First-principles data

CH₃CH₂OH(a) → CH₃CHOH(a) + H(a) on the Mo(110) surface with a preadsorbed fluorine density of 10.7 atoms/nm², supercell area of 1.12 nm² by optB88-vdW//rev-vdW-DF2 (remark: the same calculation in rev-vdW-DF2 missed its lab check on clean surfaces' barriers; the layer rearranges into a higher form than its reference, and a lower one may exist; the layer has a lower arrangement that the search missed; the barrier may be too high, as the path starts above the reactants' lowest state) => E_a of the reverse step, with the products adsorbed apart as the reference 1.00 eV
reaction AlH(CH3)2* → Al(CH3)2* + H* on Al-terminated θ-CuAl2(001) precovered with 2.2 acac per nm², 1.83 nm² cell, acac: acetylacetonate by RPBE//rev-vdW-DF2 (remark: the surface itself rearranges; the layer has a lower arrangement that the search missed; counts from the reactant's rearranged layer) => E_a of the reverse step, with the products adsorbed apart as the reference 0.03 eV
elementary step H₂* → 2H* on Ru(0001) in the presence of 2.0 CH₂CHCHCH₂* per nm², supercell area of 1.02 nm² by optB88-vdW//rev-vdW-DF2 (remark: the same calculation in rev-vdW-DF2 missed its lab check on clean surfaces' barriers) => E_a of the reverse step, with the products adsorbed apart as the reference 0.72 eV, transition-state energy relative to the gas-phase reactant -0.32 eV, coverage-induced shift of the transition-state energy from its clean-surface value, both relative to the gas phase 0.07 eV
surface reaction SiH₂I₂(a) → SiHI₂(a) + H(a) on the Si termination of CoSi₂(111) in the presence of 16.1 preadsorbed Si atoms per nm², supercell area of 1.12 nm² by RPBE//rev-vdW-DF2 => E_a of the reverse step, with the products adsorbed apart as the reference 1.34 eV, transition-state energy relative to the gas-phase reactant 0.83 eV
breaking of the H–Si bond of surface-bound SiH, giving H* and Si*, on Rh(211) predosed to 20.6 Si per nm², supercell area of 1.07 nm² by RPBE//rev-vdW-DF2 (remark: the surface itself rearranges; the layer rearranges into a lower form than its reference; an adsorbed state may be short-lived; the layer has a lower arrangement that the search missed; the barrier may be too high, as the path starts above the reactants' lowest state; counts from the reactant's rearranged layer; the top may be too high, as its layer is in a higher form than the reactant's; a lower path, on which other bonds change too, may exist) => E_a of the reverse step, with the products adsorbed apart as the reference 1.10 eV
splitting of adsorbed SiF₃CH₃ into adsorbed SiF₂CH₃ and one F adatom on the Si-terminated (112) face of tetragonal MoSi₂ precovered with fluorine at an areal density of 14.5 atoms/nm², supercell area of 1.24 nm² by r2SCAN+rVV10//rev-vdW-DF2 (remark: the same calculation in rev-vdW-DF2 missed its lab check on clean surfaces' barriers; the surface itself rearranges; the layer rearranges into a higher form than its reference, and a lower one may exist; an adsorbed state may be short-lived; the layer has a lower arrangement that the search missed; counts from the reactant's rearranged layer; the top may be too high, as its layer is in a higher form than the reactant's; may include a further rebuilding of the surface) => E_a of the reverse step, with the products adsorbed apart as the reference 1.54 eV
surface reaction SiHCl₃_ad → SiCl₃_ad + H_ad on Si-precovered, Si-terminated C54-TiSi₂(111) (8.8 Si_ad nm⁻²), supercell area of 1.36 nm² by RPBE//rev-vdW-DF2 => E_a of the reverse step, with the products adsorbed apart as the reference 1.66 eV, transition-state energy relative to the gas-phase reactant 1.41 eV
the reaction H2* → 2 H* on Ir(111) precovered with 9.7 O per nm², 1.03 nm² cell by optB88-vdW//rev-vdW-DF2 (remark: the same calculation in rev-vdW-DF2 missed its lab check on clean surfaces' barriers; the layer rearranges into a higher form than its reference, and a lower one may exist; the barrier may be too high, as the path starts above the reactants' lowest state; a stray imaginary mode, so a lower structure may lie near; the search may have missed a lower arrangement of the layer; DFT didn't follow the whole path) => E_a of the reverse step, with the products adsorbed apart as the reference 0.35 eV